compound, space group, case, theory, result
Mg3La4Ag, P4/mmm, "neutral La vacancy (14-fold site), 32-atom cell", PBEsol, "near-Fermi-level density of states (DOS, window half-width ≈ 0.4 eV) 1.048 states/eV per atom"
FeCoTe4, P2/m, -, rVV10, enthalpy of formation -0.08 eV atom⁻¹